Calculated properties

the gas-phase dissociation AlCl2(OMe)⁺ → AlCl(OMe) + Cl⁺
functional: ωB97M-V//ωB97X-D3(BJ)
remark: not checked against measurements
dissociation energy at 0 K: 7.83 eV

the gas-phase dissociation TiF4(C2H4)⁻ (in loosely held pieces) → TiF3(C2H4)⁻ + F
functional: ωB97M-V//ωB97X-D3(BJ)
remark: not checked against measurements
dissociation energy at 0 K: 5.05 eV

the gas-phase dissociation NH2Br⁻ (in loosely held pieces) → NHBr + H⁻
functional: ωB97M-V//ωB97X-D3(BJ)
remark: not checked against measurements
dissociation energy at 0 K: 4.74 eV

gas-phase dissociation HMe-amd⁺ → CH3NC(CH3)NH⁺ (rearranged) + CH3, parent molecule: N,N'-dimethylacetamidine
functional: ωB97M-V//ωB97X-D3(BJ)
remark: not checked against measurements
dissociation energy at 0 K: 1.83 eV

gas-phase dissociation guan⁺ (rearranged) → (CH3)2CHNCNCH(CH3)2 + NMe2⁺, parent molecule: the neutral radical of the N,N'-diisopropyl-2-dimethylamidoguanidinato ligand
functional: ωB97M-V//ωB97X-D3(BJ)
remark: not checked against measurements; a ground state's spin is unsure; the ion is taken intact, though it has a lower isomer
dissociation energy at 0 K: 4.16 eV

gas-phase dissociation TaEtCl2⁻ → TaEtCl + Cl⁻
functional: ωB97M-V//ωB97X-D3(BJ)
remark: not checked against measurements; a ground state's spin is unsure
dissociation energy at 0 K: 2.20 eV

the gas-phase dissociation InF2I⁻ → InF2⁻ + I
functional: ωB97M-V//ωB97X-D3(BJ)
remark: not checked against measurements
dissociation energy at 0 K: 1.78 eV

the gas-phase dissociation InHI2⁺ → InHI + I⁺
functional: ωB97M-V//ωB97X-D3(BJ)
remark: not checked against measurements
dissociation energy at 0 K: 3.98 eV